We ran PBEsol on randomly distributed P_Al substitutional defects in cubic ruthenium aluminide (space group Pm-3m, #221) (6.1 per 100 lattice sites, or 12% of the Al sites) and found that its d_min(P–P) is 3.06 Å, its minimum P–Al nearest-neighbor distance is 2.88 Å, its minimum P–Ru nearest-neighbor distance is 2.35 Å, its d_min(Al–Al) is 2.81 Å, its minimum Al–Ru nearest-neighbor distance is 2.47 Å and its d_min(Ru–Ru) is 2.66 Å.
When randomly distributed P_Al substitutional defects in cubic scandium trialuminide (space group Pm-3m, #221) (5.8 per 100 lattice sites, or 8% of the Al sites) is calculated with PBEsol, the d_min(P–P) is 3.14 Å, the minimum P–Sc nearest-neighbor distance is 2.63 Å, the minimum P–Al nearest-neighbor distance is 2.58 Å, the d_min(Sc–Sc) is 3.57 Å, the minimum Sc–Al nearest-neighbor distance is 2.76 Å and the d_min(Al–Al) is 2.78 Å.